DFT results

Formula, Space group, System, Theory, Remark, Result
4H-silicon carbide, -, "defect pair of a silicon-on-carbon antisite and a silicon-on-carbon antisite (Si_{C}–Si_{C}), 4H polytype, charge 0, Cs symmetry, local vibrational mode: the 2nd highest of 5, mainly a stretch of Si-Si, in a phonon gap", HSE06 at r2SCAN's lattice, "its lab check passed, but had no case like this", vibrational frequency in the harmonic approximation 681 cm⁻¹
bare Al(111), -, "band of the Al-N stretch of N bonded to Al and two C (mixed with the symmetric N-C stretch of CH3 bonded to N; one mode per cell) at the reacting site after the step Hf(NMe2)4 → Hf(NMe2)3* + NMe2*, 1.1 nm² cell", rev-vdW-DF2, such values missed their lab check in r2SCAN+rVV10; the product may have lower forms, vibrational frequency in the harmonic approximation 568 cm⁻¹
"ruthenium(0001) carrying a quarter monolayer of oxygen in hcp hollows, (2×2)", -, "band of the antisymmetric C-H stretch of CH3 bonded to C (2 modes per cell) at the reacting site after the step Pt(MeCp)Me3 → Pt(MeCp)Me2* + Me*, cell covering 1.0 square nanometres", r2SCAN+rVV10, such values missed their lab check in r2SCAN+rVV10; the product may have lower forms, ω_harm (intensity-weighted mean) 3104 cm⁻¹; anharmonic vibrational frequency in the Morse approximation 2976 cm⁻¹; harmonic wavenumber ν̃ of the deuterated analogue (D instead of H) 2299 cm⁻¹
Si(111) covered with hydrogen except at the reacting site, -, "band of the antisymmetric Si-Cl stretch of Cl bonded to Si (one mode per cell) at the reacting site after the step SiHCl3(g) → SiHCl2* + Cl* (at two neighbouring top atoms (bare Si and bare Si)), cell covering 1.2 square nanometres", r2SCAN+rVV10, the product may have lower forms, vibrational frequency in the harmonic approximation 566 cm⁻¹
pristine Rh(111) slab, -, "band of the umbrella of CH3 bonded to O (one mode per cell) at the reacting site before the step OMe* + H* → MeOH (earlier: MeOH dissociates at a bond to H), cell covering 1.0 square nanometres", r2SCAN+rVV10, such values missed their lab check in r2SCAN+rVV10, vibrational frequency in the harmonic approximation 1440 cm⁻¹; harmonic wavenumber ν̃ of the deuterated analogue (D instead of H) 1085 cm⁻¹
amorphous SiO2 with 4.1 OH per nm², -, "band of the symmetric Si-O stretch of O bonded to C and Si (mixed with the symmetric Si-O stretch of O bonded to two Si; motion of the slab's own bonds; one mode per cell) at the reacting site after the step O-H* + Si(nPr)(OMe)3 → O-Si(OMe)3* + C3H8, 1.5 nm² cell", r2SCAN+rVV10, "such values missed their lab check in r2SCAN+rVV10; one small patch, and a learned potential made the glass; the product may have lower forms; less sure, as it couples to atoms that were held", vibrational frequency in the harmonic approximation 637 cm⁻¹; harmonic wavenumber ν̃ of the deuterated analogue (D instead of H) 622 cm⁻¹
ferroelectric orthorhombic hafnium oxide, -, "defect pair of nitrogen substituting for oxygen and nitrogen substituting for oxygen (N_{O}–N_{O}), charge +3, at a 3-fold site of O and a 4-fold site of O, C1 symmetry, local vibrational mode: the only one, mainly a stretch of N-N", r²SCAN, "its lab check passed, but had no case like this", vibrational frequency in the harmonic approximation 1922 cm⁻¹; ω_harm (¹⁴N → ¹⁵N at both defect N sites) 1857 cm⁻¹
gallium phosphide (GaP), -, "defect pair of silicon substituting for gallium and silicon substituting for gallium (Si_{Ga}–Si_{Ga}), charge 0, Cs symmetry, local vibrational mode: the 5th highest of 6, mostly of atoms other than the defect's Si and Si, in a phonon gap", r²SCAN, "its lab check passed, but had no case like this; the structure may be metastable in r2SCAN", vibrational frequency in the harmonic approximation 289 cm⁻¹
monoclinic zirconia, -, "defect pair of chlorine substituting for oxygen and interstitial hydrogen (Cl_{O}–H_{i}), charge -1, at a 3-fold site of O, C1 symmetry, local vibrational mode: the 3rd highest of 3", HSE06 at r2SCAN's lattice, -, "harmonic mode frequency ω (72-site supercell, Brillouin zone sampled at one point) 907 cm⁻¹"
gallium nitride (GaN), -, "defect pair of silicon substituting for gallium and the nitrogen self-interstitial (Si_{Ga}–N_{i}), charge +1, Cs symmetry, local vibrational mode: the 7th highest of 11, mostly of atoms other than the defect's N and Si, in a phonon gap", r²SCAN, "its lab check passed, but had no case like this", vibrational frequency in the harmonic approximation 513 cm⁻¹
HZO (HfZrO4), Pc, "defect pair of carbon substituting for oxygen and strontium substituting for hafnium (C_{O}–Sr_{Hf}), polar orthorhombic phase, Hf and Zr in alternate (001) planes, charge -1, at a 3-fold site of O, C1 symmetry, local vibrational mode: the highest of 2, mainly a stretch of O-C", RPBE at r2SCAN's lattice, "its lab check passed, but had no case like this", vibrational frequency in the harmonic approximation 861 cm⁻¹
diamond-cubic Ge, Fd-3m, "Al on Ge's site next to interstitial Li, at the measured lattice, charge 0, C3v symmetry, local vibrational mode: the 3rd highest of 4, 2-fold degenerate", HSE06, -, "harmonic mode frequency ω (64-site supercell, Brillouin zone sampled at one point) 352 cm⁻¹"
gallium arsenide (GaAs), -, "defect pair of nitrogen substituting for arsenic and silicon substituting for arsenic (N_{As}–Si_{As}), charge -1, Cs symmetry, local vibrational mode: the 5th highest of 6, mainly a stretch of Ga-Si", r²SCAN, -, vibrational frequency in the harmonic approximation 376 cm⁻¹; wavenumber ν̃ in the harmonic approximation (Si-30 replacing Si-28 on the defect's Si site) 367 cm⁻¹
MgO, Fm-3m, "N on O's site next to N on O's site, charge +3, C2v symmetry, local vibrational mode: the highest of 2, mainly a stretch of N-N", HSE06 at r2SCAN's lattice, "its lab check passed, but had no case like this", vibrational frequency in the harmonic approximation 1968 cm⁻¹
"Si0.5Ge0.5(100) in which the dimer Si carries OH and the dimer Ge carries H, alternating sides along the row", -, "band of the Ge-H stretch of GeH bonded to Ge and two Si (one mode per cell) at the reacting site before the step O-H* + SiMe3(NMe2) → O-SiMe3* + HNMe2, cell covering 1.2 square nanometres", PBEsol, one random arrangement of the alloy, vibrational frequency in the harmonic approximation 1978 cm⁻¹
bare W(110), -, "band of the C-O stretch of O bonded to C and two W (one mode per cell) at the reacting site after the step Ru(dmbd)(CO)3 → Ru(dmbd)(CO)2* + CO* (dmbd = 2,3-dimethylbutadiene), 1.1 nm² cell", PBEsol, such values missed their lab check in r2SCAN+rVV10; the product may have lower forms, vibrational frequency in the harmonic approximation 1071 cm⁻¹
β-phase Si3N4 (0001) surface with areal densities of 6.0 NH2/nm² and 6.0 NH/nm², -, "band of the wag of NH2 bonded to Hf and Si (mixed with the skeletal bend at Si bonded to four N; the lower in wavenumber of 2 such; one mode per cell) at the reacting site before the step N-H* + N-Hf(NH2)3* → (N)2Hf(NH2)2* + NH3 (earlier: HfCl4 binds at N-H and loses Cl as HCl, then NH3 replaces the grafted group's Cl with NH2, releasing HCl (three times)), cell covering 1.5 square nanometres", rev-vdW-DF2, "such values missed their lab check in r2SCAN+rVV10; less sure, as it couples to atoms that were held", vibrational frequency in the harmonic approximation 754 cm⁻¹
AlN(10-10) surface with each top-layer Al capped by one NH2 and each top-layer N by one H, -, "band of the Al-N stretch of NH2 bonded to Al (4 modes per cell) at the reacting site after the step N-H* + N-Hf(NH2)3* → (N)2Hf(NH2)2* + NH3 (earlier: HfCl4 binds at N-H and loses Cl as HCl, then NH3 replaces the grafted group's Cl with NH2, releasing HCl (three times)), cell covering 0.9 square nanometres", rev-vdW-DF2, the product may have lower forms, ω_harm (intensity-weighted mean) 727 cm⁻¹
pristine Mo(110) slab, -, "band of the wag of H bonded to Mo and Si (one mode per cell) at the reacting site after the step SiH3* → SiH2* + H* (earlier: SiH4 dissociates at its bond to H), cell covering 1.1 square nanometres", rev-vdW-DF2, such values missed their lab check in r2SCAN+rVV10; the product may have lower forms, vibrational frequency in the harmonic approximation 293 cm⁻¹
diamond (carbon), -, "defect pair of substitutional sulfur and interstitial hydrogen (S_{C}–H_{i}), charge 0, Cs symmetry, local vibrational mode: the 2nd highest of 3, a bend or wag of H across its bond to S", HSE06 at r2SCAN's lattice, -, vibrational frequency in the harmonic approximation 2038 cm⁻¹
zinc oxide (ZnO), -, "defect pair of copper substituting for zinc and interstitial lithium (Cu_{Zn}–Li_{i}), charge +1, C1 symmetry, local vibrational mode: the 2nd highest of 2, mostly of atoms other than the defect's Li, in a phonon gap", PBEsol at r2SCAN's lattice, "its lab check passed, but had no case like this", vibrational frequency in the harmonic approximation 300 cm⁻¹
bare Ir(111), -, "band of the C-C stretch of CH bonded to two C and Ir (mixed with the bend of CH bonded to two C and Ir; the highest in wavenumber of 3 such; one mode per cell) at the reacting site after the step RuCp2 → Ru(C5H5)* + C5H5*, 1.0 nm² cell", rev-vdW-DF2, such values missed their lab check in r2SCAN+rVV10; the product may have lower forms, vibrational frequency in the harmonic approximation 1280 cm⁻¹
"zinc-blende ZnS(110), with one H2S for each top Zn, a third of them split into SH and H", -, "band of the bend of SH bonded to Hf and Zn (the 2nd highest in wavenumber of 4 such; one mode per cell) at the reacting site after the step S-H* + HfCl4 → S-HfCl3* + HCl, 1.2 nm² cell", PBEsol, the product may have lower forms, vibrational frequency in the harmonic approximation 586 cm⁻¹
bare Ta(110), -, "band of the C-H stretch of CH bonded to two C and two Ta (4 modes per cell) at the reacting site after the step RuCp2 → Ru(C5H5)* + C5H5*, 1.2 nm² cell", r2SCAN+rVV10, such values missed their lab check in r2SCAN+rVV10; the product may have lower forms, ω_harm (intensity-weighted mean) 3061 cm⁻¹; anharmonic vibrational frequency in the Morse approximation 2925 cm⁻¹; harmonic wavenumber ν̃ of the deuterated analogue (D instead of H) 2253 cm⁻¹